{"formula": "Er7Au2Te2", "sg": "C2/m", "xc": "r2SCAN", "remark": "metallic, and in good metals electrons carry most of the heat", "bulk over shear modulus": 1.80, "longitudinal sound speed [km/s]": 3.37, "transverse sound speed [km/s]": 1.90, "mean sound speed [km/s]": 2.12, "Debye temperature [K]": 211, "minimum lattice thermal conductivity [W/(m K)]": 0.45}
{"formula": "strontium metatantalate (SrTa2O6)", "sg": "P4/mmm, No. 123", "xc": "r2SCAN", "bulk over shear modulus": 2.14, "longitudinal sound speed [km/s]": 6.92, "transverse sound speed [km/s]": 3.71, "mean sound speed [km/s]": 4.15, "Debye temperature [K]": 516, "minimum lattice thermal conductivity [W/(m K)]": 1.4}
{"formula": "CoTi3Hf3As2", "sg": "P-62m, No. 189", "xc": "r2SCAN", "remark": "metallic, and in good metals electrons carry most of the heat", "bulk over shear modulus": 1.77, "longitudinal sound speed [km/s]": 5.24, "transverse sound speed [km/s]": 2.98, "mean sound speed [km/s]": 3.31, "Debye temperature [K]": 383, "minimum lattice thermal conductivity [W/(m K)]": 0.94}
{"formula": "M'-type gadolinium tantalate", "xc": "r2SCAN", "bulk over shear modulus": 2.14, "longitudinal sound speed [km/s]": 5.41, "transverse sound speed [km/s]": 2.90, "mean sound speed [km/s]": 3.24, "Debye temperature [K]": 415, "minimum lattice thermal conductivity [W/(m K)]": 1.2}